Q: What does PBEsol give for a neutral Sc-on-Zr antisite in ScZr2InN (space group P4/mmm) (30-atom cell)?
A: The density of states within about 0.4 eV of the Fermi level is 0.613 states/eV per atom.

Task: estimate the HSEsol result for TiHfSe<sub>2</sub>Te<sub>2</sub> (space group P3m1).
Answer: density of states within about 0.4 eV of the Fermi level 0.270 states/eV per atom

Task: estimate the PBEsol result for NbRuCo4 (space group F-43m).
Answer: density of states within about 0.4 eV of the Fermi level 1.327 states/eV per atom, spin polarisation near the Fermi level -37.56 % and largest spin moment on one atom 1.406 μB

Task: estimate the GAM result for a neutral vacancy on the Au sublattice (site 1 of 2) in Au<sub>3</sub>Pd<sub>12</sub>Sb (space group P4/mmm) (32-atom cell).
Answer: density of states within about 0.4 eV of the Fermi level 1.035 states/eV per atom

Task: estimate the PBEsol result for Ca2Zn3Ga4Al (space group P-4m2) (remark: doubtful).
Answer: density of states within about 0.4 eV of the Fermi level 0.296 states/eV per atom

Task: estimate the HSE06 result for substitutional Ti on the Zr site in WTa<sub>2</sub>Zr<sub>2</sub>C<sub>5</sub> (space group C2/m) (1 in 6).
Answer: density of states within about 0.4 eV of the Fermi level 0.179 states/eV per atom

Q: What does r2SCAN+D3(BJ)-ATM give for substitutional As on the Sn site in SnTi<sub>3</sub> (space group Pm-3m) (1 in 8)?
A: The density of states within about 0.4 eV of the Fermi level is 1.288 states/eV per atom.

Q: What does r2SCAN give for IrRhAl6 (space group C2/m)?
A: The density of states within about 0.4 eV of the Fermi level is 0.190 states/eV per atom and the energy of mixing from IrAl3 and RhAl3 in the P63/mmc structure is 2.866 meV/atom.

Q: What does LDA give for Hf<sub>2</sub>Sc<sub>3</sub>N<sub>4</sub> (space group C2/m)?
A: The density of states within about 0.4 eV of the Fermi level is 0.314 states/eV per atom.

Task: estimate the AM05 result for substitutional Pt on the Rh site (site 2 of 4) in InRh<sub>8</sub>Ca<sub>3</sub> (space group R3m) (1 in 32).
Answer: density of states within about 0.4 eV of the Fermi level 1.062 states/eV per atom

Task: estimate the HISS result for a neutral vacancy on the Bi sublattice (site 1 of 2) in Bi<sub>4</sub>InTe<sub>7</sub> (space group P-3m1) (36-atom cell) (remark: doubtful: the average over energy may be far from the value at the Fermi level itself, and can even change the other way).
Answer: density of states within about 0.4 eV of the Fermi level 0.096 states/eV per atom

Task: estimate the PBEsol result for substitutional Cs on the Ba site in barium silicide (space group P6/mmm) (6.25% Cs).
Answer: density of states within about 0.4 eV of the Fermi level 0.513 states/eV per atom

Q: What does r2SCAN give for substitutional Li on the Si site in Nb<sub>3</sub>Si<sub>2</sub> (space group P4/mbm) (12.5% Li)?
A: The density of states within about 0.4 eV of the Fermi level is 0.449 states/eV per atom.

Task: estimate the HSE03 result for Sn<sub>2</sub>InNi<sub>5</sub> (space group Cmmm).
Answer: density of states within about 0.4 eV of the Fermi level 0.425 states/eV per atom

Q: What does r2SCAN-L give for Al<sub>7</sub>Ni (space group Fm-3m)?
A: The density of states within about 0.4 eV of the Fermi level is 0.419 states/eV per atom.

Task: estimate the PBEsol result for a neutral vacancy on the Zr sublattice (15-fold site) in IrZr<sub>3</sub>N (space group Cmcm) (30-atom cell).
Answer: density of states within about 0.4 eV of the Fermi level 0.689 states/eV per atom